Calculated properties

With RPBE on rescaled r²SCAN geometries, we obtain for N trapped at a vacancy of Ni in NiAl (space group Pm-3m) (N next to 1 Ni and 4 Al, including the vacancy's formation, N taken from N2 gas, removed Ni referred to the pure element) (remark: not checked against measurements) a solution energy E_sol excluding zero-point energy of 1.95 eV and a solution energy E_sol with r²SCAN ZPE of 1.98 eV.
Calculations on one triplet O2 molecule in SiO₂ (amorphous, low density) (guest stationary in the most stable position of one cell, its centre 3.13 Å from the nearest atom of the empty glass, nearest guest–host pair O–O at 3.13 Å) with r²SCAN+rVV10 (remark: the glass is a bond-switching model; the search can miss sites where the gas takes an electron or reacts) yield a QTAIM charge of the molecule of -0.01 e, a ratio of the molecule's spin magnetic moment to its gas-phase value of 1, a molecular bond distance d_mol of 1.224 Å, a maximum atomic displacement of the glass of 0.03 Å and a ΔE_strain of the amorphous host of 0.00 eV.
With PBE0-D3(BJ)//ωB97X-D3(BJ), we obtain for the gas-phase ion-pair formation e⁻ + SnMeCl2 → SnCl2⁻ + CH3⁺ + e⁻ (remark: not checked against measurements) a thermochemical threshold at 0 K of 9.37 eV.
Calculations on the reaction AsH3(g) → AsH2* + H* (dissociative adsorption) at the two atoms of one dimer (bare Si and bare Si) on otherwise H-covered Si(001)-2×1 (2.36 nm² cell) with transition-state theory on HSE06-D3(BJ)//r²SCAN+rVV10 (remark: r2SCAN+rVV10 missed its lab check on barriers) yield a log10(rate/s⁻¹) per free site from the gas at 1 Torr, 800 °C of 4.6, a log10(rate/s⁻¹) per free site from the gas at 1 Torr, 1000 °C of 4.3, a log10 of the rate constant in s⁻¹ from the adsorbed state at 400 °C of 9.2, a log10 of the rate constant in s⁻¹ from the adsorbed state at 600 °C of 10.0, a log10 of the rate constant in s⁻¹ from the adsorbed state at 800 °C of 10.5 and a log10 of the rate constant in s⁻¹ from the adsorbed state at 1000 °C of 10.8.